Computed values

r2SCAN gives BiSb3Te6 (0 1 0) in P21/m (t_film = 8.5 Å) a valence band maximum below the vacuum level of 4.98 eV.